* disodium metasilicate [Cmc2₁, no. 36]: r2SCAN ΔH_f -2.6 eV/atom [experiment: formation enthalpy -1554.9 kJ/mol, or -2.6859 eV/atom (298 K)]
* Sr2HfPbO6 [P4/mmm]: r2SCAN ΔH_f -2.7 eV/atom
* MnFeTe₂ [P-3m1, no. 164]: r2SCAN (remark: doubtful: it includes the strain energy of another functional's geometry) ΔH_f -0.1 eV/atom
* AgAuBr2 [P3m1]: PBE+D3(BJ) ΔH_f -0.2 eV/atom
* In₄AlP₅ [Cm, no. 8]: PBEsol+D3(BJ) (remark: doubtful: it includes the strain energy of another functional's geometry) ΔH_f -0.2 eV/atom
* BaCd₂Sb₂ [P-3m1, no. 164]: PBE ΔH_f -0.6 eV/atom
* Zr2TiWSi4 [Pmm2]: r2SCAN+rVV10 (remark: doubtful: it includes the strain energy of another functional's geometry) ΔH_f -0.4 eV/atom
* TiMoN₂ [P-3m1, no. 164]: PET-MAD-S 1.6 (machine-learned potential) ΔH_f -1.2 eV/atom
* SnGeTe₄ [Cmc2₁, no. 36]: PBE ΔH_f -0.1 eV/atom
* Fe₂CoPtNi₄ [Pmm2, no. 25]: PBEsol ΔH_f -0.1 eV/atom
* Cr₂MoO₉ [Cmmm, no. 65]: PBE ΔH_f -1.5 eV/atom
* Ti2GeO6 [C222]: r2SCAN ΔH_f -2.7 eV/atom
* BiAlPAs [R3m, no. 160]: PBE ΔH_f -0.1 eV/atom
* sodium wolframate [Fd-3m, no. 227]: PBEsol ΔH_f -2.2 eV/atom [experiment: formation enthalpy -1546.8 kJ/mol (cubic, 298 K)]
* IrCu6Al [R-3m]: rSCAN (remark: doubtful: it includes the strain energy of another functional's geometry) ΔH_f 0.0 eV/atom
* InGaPAs [C2], C2 order: LDA ΔH_f -0.3 eV/atom